In-Zn-O in the amorphous phase (In:Zn at. ratio 2:1), Zn atom (bonded to 4 O at 1.94 to 2.10 Å), pristine structure from quench run 3; r2SCAN with semicore states (remark: such values missed their lab check; a learned potential made the glass); ⁶⁷Zn C_Q: 43.3 MHz
baddeleyite-type HfO2, defect pair of a substitutional S impurity at the O site and a missing O atom, charge -1, spin 1/2, on the O site with 3 Hf at a mean 2.08 Å and the O site with 3 Hf at a mean 2.08 Å, about C1 symmetry, nucleus: Hf with 7 O at 2.05 to 2.24 Å, 3.38 Å from the atom with the most spin; HSE (remark: this charge is never the stable one); ∫(ρ↑ − ρ↓) dV over the atom's Voronoi cell: 0.015 electrons; s contribution to the site's PAW-sphere spin magnetisation: 0.001 electrons; Nd↑ − Nd↓ in the atom's PAW sphere: 0.015 electrons
organosilicate glass (SiCOH) with CH2 as a quarter of its bridges (modelled as Si32C16O48H32), reaction Si-C + CH3OH → Si-OCH3 + H-C of one molecule with one Si-C bond, mean over 3 typical bonds; r2SCAN on r2SCAN+rVV10 geometries (remark: barely checked against measurements; the glass is a bond-switching model; probably about 0.2 eV too low, to judge by coupled cluster on molecules); ΔE‡ (relative to the separated gas molecule and glass): 2.16 eV; Ea (from the molecule's lowest state next to the bond): 2.31 eV
one Mo atom on defect-free freestanding single-layer 1T-SnS2; rev-vdW-DF2 on r2SCAN+rVV10 geometries (remark: the same calculation in r2SCAN+rVV10 missed its lab check; a lower state that displaces an atom of the sheet isn't counted); binding strength at the deepest site, measured from the isolated atom (positive if bound): 5.68 eV
CH4 dissociation to CH3 + H on Rh(211) with 7.5 preadsorbed CH3 per nm², slab cell with a surface area of 1.07 nm²; harmonic transition-state theory on r2SCAN+rVV10//rev-vdW-DF2 (remark: the same calculation in rev-vdW-DF2 missed its lab check on clean surfaces' barriers; the slab's lower magnetic state isn't used); log10 k_fwd (s⁻¹) at 200 °C: -2.2; log10 k_fwd (s⁻¹) at 300 °C: -0.2; log10 k_fwd (s⁻¹) at 400 °C: 1.3; 300 °C reverse rate constant per site at unit coverages, log10(k/s⁻¹): 9.1; log10 of the reactive uptake coefficient at 300 °C, excluding site blocking by the layer: -11.6
SiH2Cl adsorbed on Ru/Si-terminated CsCl-type RuSi(110) precovered with 14.4 Si per nm², slab cell with a surface area of 0.97 nm²; rev-vdW-DF2 (remark: this method missed its lab check on clean surfaces; the surface itself rearranges); formation energy taking SiH4(g), HCl(g) and H2(g) as reference states: -1.24 eV; ΔΔE_ads vs. clean surface (positive = weaker binding): 0.99 eV
Si dangling bond back-bonded to three Si atoms near the HfSiO4/Si(001) interface, 0.6 Å into the Si from interface 1, the upper (001) face of Si against HfSiO4, total charge 0, reaction: Si-H + H2O → Si-OH + H2; HSE06 + transition-state theory with a kT/h prefactor (remark: one path at one site in one model; not checked against measurements); log10 of the zero-point-energy-corrected forward reaction frequency in Hz (s⁻¹) at 125 °C: -12.9; log10 of the zero-point-energy-corrected forward reaction frequency in Hz (s⁻¹) at 400 °C: -2.1; log10(k_reverse [s⁻¹]) at 125 °C, incl. ZPE: -6.3; log10(k_reverse [s⁻¹]) at 400 °C, incl. ZPE: 1.8
diamond (C), Au substitutional, charge +1, spin 1, about C3v symmetry, nucleus: C with 4 C at 1.52 to 1.55 Å, 3.94 Å from the atom with the most spin, mean of 6 alike; DD-PBE0 on HSE06 geometries; isotropic ¹³C hyperfine coupling constant: 16.2 MHz; dipolar ¹³C hyperfine coupling constant T (A∥ = a_iso + 2T): 2.24 MHz; ∫(ρ↑ − ρ↓) dV over the atom's Voronoi cell: 0.034 electrons